| Formula | Symmetry | System | Theory | Result |
|---|---|---|---|---|
| YNbGa | P4/nmm | - | r²SCAN | Ga 4p PDOS per atom integrated over occupied states 2.5; barycentre of the filled part of the Ga 4p band referenced to the Fermi energy -1.75 eV |
| ScV2O4 | I41/amd, no. 141 | - | r2SCAN+U | magnetization M 0.0 μB/atom |
| LaCoAl3 | Pnma | - | r²SCAN | La-5d N(EF) per eV per La atom 0.71; La-4f N(EF) per eV per La atom 0.094; Co-3d N(EF) per eV per Co atom 0.84; Al-3p N(EF) per eV per Al atom 0.29 |
| CaHfPd6 | P4/mmm, no. 123 | - | r²SCAN | worst-axis ρ0λ 18.3 ×10⁻¹⁶ Ω m² |
| Sr4Ti3IrO12 | P4/m, no. 83 | 193Ir Mössbauer effect | r²SCAN | Ir IS vs. Ir metal -0.88 mm/s |
| KInPu2Cl8 | P2/m, no. 10 | - | r2SCAN+U | magnetization M 0.0 μB/atom |
| NaScSn2Cl8 | P2/m, no. 10 | - | r2SCAN+rVV10 shifted to the HSE06 gap | n(0) 1.98; electronic contribution to the dielectric constant 3.90; RI at 589 nm 2.05; long-wavelength Δn 0.026; optical birefringence at 589 nm 0.042; Abbe number (νd) 16 |
| Li2Tl2PaSe4 | C2/m, no. 12 | - | r2SCAN+rVV10 | Pa-site μ_spin magnitude (incl. SOC) 0.87 μ_B |
| ZrPd12In3 | P4/mmm, no. 123 | - | r²SCAN | 400–700 nm absorption cross section per volume of a sphere in water in the small-particle limit 14 μm²/μm³; 700–1350 nm absorption cross section per volume of a sphere in water in the small-particle limit 4.3 μm²/μm³ |
| Au2HfAl | Fm-3m, no. 225 | - | r²SCAN | imaginary dielectric function ε2 (interband only) at 3 eV 12; imaginary dielectric function ε2 (interband only) at 5 eV 8.9 |
| Hf3Rh4In | R-3m | - | r²SCAN | total DOS at the Fermi energy calculated with SOC 0.62 per eV per atom |
| SrCa2Ga2Al2 | R-3m, no. 166 | - | r²SCAN | theoretical VBM–CBM gap 0.0 eV |
| Eu3InO | Pm-3m, no. 221 | - | r2SCAN+rVV10 | second-order elastic constant C11 80.3 GPa; second-order elastic constant C12 39.5 GPa; second-order elastic constant C44 31.3 GPa |
| LaYCo2Sn2C | Cm, no. 8 | - | r²SCAN | mean atoms-in-molecules (AIM) charge on La 1.51 e; mean atoms-in-molecules (AIM) charge on Y 1.73 e; mean atoms-in-molecules (AIM) charge on Co -0.45 e; mean atoms-in-molecules (AIM) charge on Sn -0.55 e; mean atoms-in-molecules (AIM) charge on C -1.25 e |
| SrReCl6 | R-3, no. 148 | - | HSE | theoretical VBM–CBM gap 2.9 eV |
| Gd2Ni2Sn | Cmmm, no. 65 | - | r²SCAN | magnetization M 0.0 μB/atom |
| Ag2InGeS4 | I-4 | - | r²SCAN | imaginary dielectric function ε2 (interband only) at 3 eV 4.9; imaginary dielectric function ε2 (interband only) at 5 eV 6.8 |
| ScMnIn5 | P4/mmm, no. 123 | - | r²SCAN | cell volume per atom 23 Å³/atom |
| LaIr2SnP | P4/nmm | - | r²SCAN | real part of the dielectric constant at a wavelength of 633 nm 3.9; imaginary permittivity ε″ at 633 nm 13 |
| Ba8Cr3N8 | C2/m | - | r²SCAN | energy offset ΔE to the next same-spin valence band 0.19 eV |
| InIrO4 | I41md | - | r²SCAN | O 2p PDOS per atom integrated over occupied states 4.8; barycentre of the filled part of the O 2p band referenced to the Fermi energy -3.81 eV |
| Ti4CoBi2 | I4/mcm, no. 140 | - | r²SCAN | bulk modulus 87 GPa |
| Sr2CaLaPt | P4/mmm, no. 123 | - | r²SCAN | formation energy -0.4 eV/atom |
| Sr2AuSb2 | C2/m | 121Sb Mössbauer spectrum | r2SCAN+rVV10 | average Mössbauer isomer shift (IS) referenced to InSb 0.87 mm/s |
| Cs2CuHgBr5 | Cmc21, no. 36 | - | r2SCAN+rVV10 | Cs 5p PDOS per atom integrated over occupied states 6.0; centroid of the occupied Cs 5p PDOS (E_VBM = 0) -8.25 eV; Cu 3d PDOS per atom integrated over occupied states 9.9; centroid of the occupied Cu 3d PDOS (E_VBM = 0) -0.64 eV; Hg 5d PDOS per atom integrated over occupied states 10; centroid of the occupied Hg 5d PDOS (E_VBM = 0) -6.98 eV |
| Ni4ZnGa | C2/m, no. 12 | - | r²SCAN | absolute value of the nuclear quadrupole coupling constant of gallium 17.1 MHz; frequency of the uppermost Ga NQR line 8.66 MHz |
| Ag2BiMnS4 | Pmn21, no. 31 | - | r²SCAN | distance between the nearest manganese and sulfur atoms 2.29 Å; distance between the nearest silver and sulfur atoms 2.53 Å; distance between the nearest bismuth and sulfur atoms 2.60 Å |
| NaMgPuCl6 | P-31c, no. 163 | - | r2SCAN+U | Vzz at the Na nucleus -0.033 ×10²¹ V/m²; asymmetry parameter η of the Na EFG tensor 0.50; absolute value of the nuclear quadrupole coupling constant of sodium 0.082 MHz; frequency of the uppermost Na NQR line 0.043 MHz; Vzz at the Mg nucleus -0.024 ×10²¹ V/m²; asymmetry parameter η of the Mg EFG tensor 0.82 |
| In2SnBi | P4mm, no. 99 | - | r2SCAN+rVV10 | imaginary dielectric function ε2 (interband only) at 3 eV 7.8; imaginary dielectric function ε2 (interband only) at 5 eV 1.6 |
| LaFeC2 | P41, no. 76 | - | r²SCAN | second-order elastic constant C16 0.4 GPa |
| Rb2TcI6 | Fm-3m, no. 225 | - | r2SCAN+rVV10 | average spin moment per Tc atom including induced moments 3 μ_B |
| K2Sr2TeO6 | C2/m, no. 12 | - | r²SCAN | effective mass of electrons at an angle of 11° to [101] 0.49 mₑ; electron effective mass along the b axis 0.52 mₑ; effective mass of electrons at an angle of 8° to [10−1] 0.58 mₑ |